## Al1 Co12 Fe10 In1 (No. 12)
DFT-r2SCAN results
net magnetization: 2.07 μB per atom

## Ag1 Co2 Ir1 (No. 166), (11-20) slab, 6.6 Å film
DFT-r2SCAN results
net magnetization: 1.07 μB per atom

## Co1 Ir5 (No. 189), (10-10) slab, 16.1 Å film
DFT-r2SCAN results
remark: not the ground state
net magnetization: 0.44 μB per atom

## CoPtF6 (R-3), (10-10) surface, 7.2 Å film
DFT-PBEsol results
net magnetization: 0.47 μB per atom

## Co4 Ge1 Si1 (No. 31)
DFT (LDA) results
net magnetization: 0.13 μB per atom

## FeAs, (001) film, about 9 Å thick, with Sb for the outermost As
DFT-HSE06 results
net magnetization: 1.16 μB per atom

## Co1 Ni2 Sr1 (No. 166)
DFT-r2SCAN results
net magnetization: 0.62 μB per atom

## F4 Mg1 Mn1 (No. 15), (001) slab, 5.5 Å film
vdW-DF2 results
net magnetization: 0.83 μB per atom

## ZrCrTa2C4 (C2/m)
DFT-HSE06 results
net magnetization: 0.31 μB per atom

## W2FeB2 (P4/mbm)
DFT (LDA) results
net magnetization: 0.31 μB per atom

## Fe5Pt2PdNi2 (Pmmm), (110) surface, 6.4 Å film
DFT-r2SCAN results
net magnetization: 1.79 μB per atom

## SmNbO4 (C2/c)
PBEsol+SOC results
net magnetization: 0.83 μB per atom

## Cu1 K2 S4 V1 (No. 70), (100) slab, 4.0 Å film
DFT-PBEsol results
net magnetization: 0.25 μB per atom

## CaIrO3 (R-3), (0001) surface, 4.8 Å film
DFT-r2SCAN results
net magnetization: 0.20 μB per atom

## Br2 Cl1 Cr1 (No. 12), two-dimensional structure, 1 layer
r2SCAN+rVV10 results
net magnetization: 0.75 μB per atom

## Co2 Ga1 Ir1 (No. 216), (110) slab, 6.2 Å film
HSE12s results
net magnetization: 1.11 μB per atom

## Er1 Ru2 Sn1 (No. 139)
DFT-r2SCAN results
net magnetization: 0.85 μB per atom

## chromium(III) oxide chloride (CrOCl) (No. 59)
DFT-r2SCAN results
net magnetization: 1.00 μB per atom

## Co1 Pd3 (No. 123), (110) slab, 7.6 Å film
PBEsol+SOC results
net magnetization: 0.75 μB per atom

## Fe1 Ni1 Pd1 (No. 107)
PBEsol+SOC results
net magnetization: 1.23 μB per atom

## Hf1 Mn2 Ta1 (No. 123), (110) slab, 8.7 Å film
DFT-HSE06 results
net magnetization: 0.64 μB per atom

## Ge2 Nb1 Sc2 Ta1, (001)-cut slab, about 15 Å thick, with Ti for the outermost Sc
DFT-PBEsol results
net magnetization: 0.09 μB per atom

## RuRhCo3 (Cm)
WC results
net magnetization: 0.81 μB per atom

## Fe4Pt2Pd2Ni, (100) film, about 11 Å thick (on the ordered crystal's own axes), with Mn for the outermost Pd
DFT-HSE06 results
net magnetization: 2.11 μB per atom

## Fe1 Li1 O3 (No. 52)
DFT-HSE06 results
remark: not the ground state
net magnetization: 0.60 μB per atom

## Cl6 Mn1 Tl1 V1 (No. 149), (11-20) slab, 6.3 Å film
DFT-PBEsol results
net magnetization: 0.78 μB per atom

## perovskite InCrO3, (100) slab, 8.0 Å film
HISS results
remark: not the ground state
net magnetization: 0.60 μB per atom

## Ni3Fe (P4/mmm), (110) surface, 7.0 Å film
DFT-r2SCAN results
net magnetization: 1.29 μB per atom

## Al1 Fe2 (No. 139)
rMS-RPBEl results
net magnetization: 1.57 μB per atom

## Co2 Mg1 Nb1, (110)-cut slab, about 11 Å thick, with Ga for the outermost Mg
DFT-HSE06 results
net magnetization: 0.53 μB per atom

## MnPt3Cu (Cmcm), (001) surface, 3.9 Å film
r2SCAN+rVV10 results
remark: not the ground state
net magnetization: 1.04 μB per atom

## Ag2 Br6 Ru1 (No. 148), two-dimensional structure, 2 layers
DFT (LDA) results
net magnetization: 0.22 μB per atom